Simulation summary

Bi2Sb2Te5Se(010) slab (Cm, no. 8), 6.4 Å film by DFT (LDA) (remark: doubtful: it includes the strain energy of another functional's geometry) -> surface energy σ 0.54 J m-2
Pb4S2SeTe(11-20) slab (R3m, no. 160), 4.4 Å film by BLYP (remark: doubtful: it includes the strain energy of another functional's geometry) -> surface energy σ 0.11 J m-2
Pd(110) slab (Fm-3m, no. 225), 6.9 Å film by SevenNet-l3i5 (machine-learned potential) -> surface energy σ 1.30 J m-2 [experiment: Pd (fcc, Fm-3m): mean surface energy = 2.1 J/m²]
M'-LuTaO4 (P2/c), (010) surface, 10.8 Å film by DFT (r2SCAN) (remark: doubtful: it includes the strain energy of another functional's geometry) -> surface energy σ 0.80 J m-2
NbHf2N3(001) slab (Immm, no. 71), 19.0 Å film by DFT (PBE) (remark: doubtful: it includes the strain energy of another functional's geometry) -> surface energy σ 2.72 J m-2
Ag(110) slab (Fm-3m, no. 225), 5.7 Å film by SCC-DFTB (tight binding) -> surface energy σ 1.18 J m-2 [experiment: Ag (Fm-3m): mean surface energy = 1.13 J/m²]
Ru2Cu3Al5 (C2/m), (110) surface, 4.0 Å film by DFT (PBEsol) -> surface energy σ 1.99 J m-2
D023 ZrAl3 (I4/mmm), (100) surface, 4.0 Å film by DFT (PBEsol) -> surface energy σ 1.87 J m-2
rutile SnO2 (P42/mnm), (100) surface, 9.5 Å film by DFT (PBEsol) -> surface energy σ 1.28 J m-2
α-quartz GeO2(0001) slab (P3221, no. 154), 5.8 Å film by DFT (r2SCAN) (remark: doubtful: it includes the strain energy of another functional's geometry) -> surface energy σ 1.86 J m-2
orthorhombic CoP(100) slab, 7.5 Å film by MACE-MPA-0 (machine-learned potential) -> surface energy σ 2.08 J m-2
monteponite (CdO), (001) surface plane, 16.3 Å film by revPBE+D3(BJ) (remark: doubtful: it includes the strain energy of another functional's geometry) -> surface energy σ 0.96 J m-2 [experiment: CdO (Fm-3m): mean surface energy = 0.5 J/m² (rough surface enthalpy from heat of dissolution of powder, heat of solution calorimetry)]
Cd2Zn3S3Se2 (R3m), (11-20) surface, 5.9 Å film by DFT (LDA) -> surface energy σ 0.53 J m-2
CdHgS2 (P3m1), (11-20) surface, 4.1 Å film by vdW-DF-cx (remark: doubtful: it includes the strain energy of another functional's geometry) -> surface energy σ 0.36 J m-2
TiHfSi4(110) slab (F222, no. 22), 6.3 Å film by DFT (PBE) (remark: doubtful: it includes the strain energy of another functional's geometry) -> surface energy σ 2.11 J m-2
VTiO4(010) slab (Cmmm, no. 65), 12.9 Å film by PET-OMat-S (machine-learned potential) -> surface energy σ 0.43 J m-2
BiPb(110) slab (P4/mmm, no. 123), 12.2 Å film by DFT (PBEsol) -> surface energy σ 0.42 J m-2
Co3Mn(111) slab (Pm-3m, no. 221), 5.9 Å film by DFT (PBEsol) (remark: doubtful) -> surface energy σ 2.87 J m-2
face-centered cubic Ir(001) slab, 21.1 Å film by DFT (PBEsol) -> surface energy σ 3.24 J m-2
MgSiO3(100) slab (C2/m, no. 12), 5.2 Å film by DFT (PBEsol) -> surface energy σ 1.08 J m-2
orthorhombic ZrSrO3(001) slab (Pnma, no. 62), 8.6 Å film by r²SCAN+rVV10 (remark: doubtful: it includes the strain energy of another functional's geometry) -> surface energy σ 1.52 J m-2
rutile VO2(001) slab, 5.6 Å film by DFT (PBEsol) -> surface energy σ 1.25 J m-2
WP2 (C2/m), (100) surface, 11.1 Å film by DFT (PBEsol) -> surface energy σ 1.79 J m-2
Ta3Hf2C5(010) slab (Immm, no. 71), 4.5 Å film by PET-OMat-S (machine-learned potential) -> surface energy σ 1.58 J m-2